Task: estimate the r²SCAN result for a (101) slab of NpAu2Si2 in I4/mmm, #139 (outermost layer Au, subsurface Si).
Answer: work function φ 4.78 eV

Q: What does r²SCAN give for a (11-1) slab of Cu2Ga2SeS3 in C2, #5 (outermost layer CuGaSeS, subsurface GaS2, from the bulk band edges)?
A: The ionization potential (IP) is 5.27 eV.

Q: What does HSE06 give for a (001) slab of InTiVF6 in C2/c, #15 (outermost layer a half layer of In, subsurface 3 F, from the bulk band edges)?
A: The electron affinity (EA) is 2.03 eV.

Task: estimate the r²SCAN result for a (101) slab of Hf2Ge in I4/mcm, #140 (outermost layer Hf, subsurface Ge).
Answer: work function φ 3.49 eV

Task: estimate the r²SCAN result for a (310) slab of calcium carbide in I4/mmm, #139 (outermost layer CaC2, subsurface CaC2).
Answer: Δz of surface C (positive away from the slab center) 0.06 Å and Δz of surface Ca (positive away from the slab center) -0.18 Å

Task: estimate the r²SCAN with HSE06 band edges result for tin replacing antimony in Li3HoSb2 in P-3m1, #164 (Δμ at the growth limit of lowest defect ΔH_f) (remark: further charges may be stable).
Answer: defect formation energy E^f for a mid-gap Fermi level 0.06 eV

Q: What does DD-RSH-CAM give for a vacancy on the nitrogen sublattice in beta-silicon nitride in P6_3/m, #176 (Wyckoff 2c, x = 1/3, y = 2/3, z = 0.25) (remark: further charges may be stable)?
A: The zero-phonon line energy E_ZPL for capture of a hole by the defect with charge 0 is 3.59 eV, the d_FC (hole capture, initial charge state 0) is 1.11 eV, the mean phonon energy E_ph for capture of a hole by the 0 charge state is 78 meV, the lower-bound Huang-Rhys factor for capture of a hole by the defect with charge 0 is 14.3, the classical hole capture barrier (q = 0) is 1.37 eV and the free-to-bound emission peak (radiative hole capture, initial q = 0) is 2.47 eV.

Task: estimate the r²SCAN with HSE06 band edges result for a vacancy on the yttrium sublattice in Y2MoO3(SeO3)3 in P-1, #2 (on the 2i (0.27, 0.36, 0.49) site) (remark: further charges may be stable).
Answer: (+1/−1) level relative to the valence band maximum 0.95 eV, (+1/−1) level's depth below the conduction band minimum 3.23 eV, (−1/−2) level relative to the valence band maximum 1.72 eV, (−1/−2) level's depth below the conduction band minimum 2.46 eV, (−2/−3) level relative to the valence band maximum 1.92 eV and (−2/−3) level's depth below the conduction band minimum 2.27 eV

Task: estimate the r²SCAN with HSE06 band edges result for CuBS2 in I-42d.
Answer: p-type Fermi-level pinning energy relative to the valence band maximum -0.75 eV and n-type doping limit below the CBM 1.49 eV

Task: estimate the HSE06 result for the (001) surface of Sr4AlNbO8 in P21/c (ending in AlO over O, from the bulk band edges).
Answer: electron affinity (EA) 1.01 eV

Q: What does r²SCAN give for a (0001) slab of BaGdO2 in R-3m, #166 (outermost layer a half layer of Ba, subsurface O)?
A: The γ_surf is 0.64 J/m2.

Q: What does r²SCAN+rVV10 with HSE06 band edges give for arsenic replacing sulfur in P2TeS6 in R3, #146 (Wyckoff position 9b at (0, 0.68, 0.14), most favourable chemical potential limit for the defect)?
A: The E_f(q = -1, E_F = E_VBM) is 2.46 eV.

Q: What does r²SCAN give for a (001) slab of K2HgCl4·H2O in Pbam, #55 (outermost layer K2Cl2, subsurface HgO, from the bulk band edges)?
A: The ionization potential (IP) is 6.16 eV.

Task: estimate the HSE06 result for chlorine replacing selenium in RuPSe in P2_1/c, #14.
Answer: (+1/0) level relative to the valence band maximum 0.31 eV, (+1/0) level's depth below the conduction band minimum 0.51 eV, (0/−1) level relative to the valence band maximum 0.60 eV and (0/−1) level's depth below the conduction band minimum 0.22 eV

Q: What does r²SCAN give for a (10-11) slab of DyAl3 in R-3m, #166 (outermost layer a half layer of DyAl, subsurface Dy)?
A: The Δz of surface Al (positive away from the slab center) is -0.34 Å and the Δz of surface Dy (positive away from the slab center) is -0.09 Å.

Q: What does r²SCAN+rVV10 give for the (11-1) surface of Rb2C6O4Br2·2H2O in P21/c (ending in Br (out of BrH) over half a plane of Rb2O2, H (out of BrH) and OH)?
A: The calculated band gap at the surface is 1.55 eV.

Q: What does r²SCAN+rVV10 with HSE06 band edges give for nitrogen replacing oxygen in Li2HPO3·H2O in P2_1/c, #14 (Wyckoff 4e, x = 0.26, y = 0.14, z = 0.25)?
A: The (+1/−1) level relative to the valence band maximum is 4.25 eV and the (+1/−1) level's depth below the conduction band minimum is 3.67 eV.

Q: What does r²SCAN give for a (111) slab of LaV2Al20 in Fd-3m, #227 (outermost layer 3 Al, subsurface VAl3 and, on the other side, outermost layer La, subsurface 3 Al)?
A: The surface energy averaged over both terminations is 1.09 J/m2 and the mean tensile surface stress averaged over in-plane directions is 2.5 N/m.

Task: estimate the HSE06 result for a vacancy on the indium sublattice in In2SnO5 in Cmcm, #63 (remark: further charges may be stable).
Answer: (+2/+1) level relative to the valence band maximum 0.75 eV, (+2/+1) level's depth below the conduction band minimum 2.17 eV, (+1/0) level relative to the valence band maximum 1.62 eV, (+1/0) level's depth below the conduction band minimum 1.30 eV, (0/−2) level relative to the valence band maximum 1.95 eV and (0/−2) level's depth below the conduction band minimum 0.98 eV

Q: What does r²SCAN give for a (100) slab of Y2Fe2Si2C in C2/m, #12 (outermost layer a half layer of C, subsurface Y)?
A: The Δz of surface C (positive away from the slab center) is -0.35 Å.

Q: What does r²SCAN give for the (101) surface of Zr5TiZn4 in P4/mmm (ending in ZrZn over ZrZn and ZrTi)?
A: The work function φ is 3.90 eV.

Task: estimate the r²SCAN+rVV10 result for a (0001) slab of CaLa2Se3 in P-3m1, #164 (outermost layer a half layer of Ca, subsurface Se).
Answer: work function φ 2.70 eV

Task: estimate the r²SCAN result for a randomly substituted solid solution of LuV0.25P0.75O4 in I4_1/amd, #141.
Answer: V/N 11.8 Å³/atom

Q: What does HSE06 give for O vacancy in BaBe2Si2O7 in Pmn21 (site 4b at 0.13 0.73 0.86)?
A: The (+2/0) level relative to the valence band maximum is 3.64 eV and the (+2/0) level's depth below the conduction band minimum is 4.00 eV.

Task: estimate the r²SCAN with HSE06 band edges result for nitrogen replacing oxygen in YBiO4 in P2/c, #13 (Wyckoff 4g, x = 0.25, y = 0.45, z = 0.98, equilibrium with the decomposition phases) (remark: further charges may be stable).
Answer: E_f(q = +3, E_F = E_VBM) 0.10 eV, E_f(q = +2, E_F = E_VBM) 1.57 eV, E_f(q = +1, E_F = E_VBM) 3.06 eV, E_f(q = 0, E_F = E_VBM) 5.09 eV and E_f(q = -1, E_F = E_VBM) 6.95 eV

Task: estimate the r²SCAN result for a (10-11) slab of BaPt in P6_3/mmc, #194 (outermost layer Ba, subsurface Pt).
Answer: work function φ 2.32 eV

Q: What does r²SCAN give for a random alloy of Cu2Si0.5Ge0.5Se3 in Cc?
A: The V/N is 21.1 Å³/atom.

Task: estimate the r²SCAN result for a (101) slab of ErFe4Al8 in I4/mmm, #139 (outermost layer Al, subsurface Fe2Al2).
Answer: work function φ 4.27 eV

Q: What does r²SCAN give for a (101) slab of zinc titanium nitride in I-42d, #122 (outermost layer a half layer of N, subsurface Zn)?
A: The energy of occupied surface states above the valence band maximum is 0.86 eV, the unoccupied surface-state depth (E_c − E_ss) is 0.33 eV and the mean of the two principal surface stresses (tension positive) is -1.0 N/m.

Q: What does r²SCAN with HSE06 band edges give for Al on Sc's site in Sc2Se3 in C2/m (site 2a at 0 0 0, in the growth that favours it most)?
A: The E_f(q = 0, E_F = E_VBM) is 0.52 eV.

Task: estimate the r²SCAN with HSE06 band edges result for antimony replacing tin in stannite-type CZTSe (Δμ at the growth limit of lowest defect ΔH_f).
Answer: defect formation energy E^f for a mid-gap Fermi level 0.72 eV

Task: estimate the HSE06 result for a (11-1) slab of magnesium tungstate in P2/c, #13 (outermost layer O, subsurface O and MgWO2, from the bulk band edges).
Answer: ionization potential (IP) 8.89 eV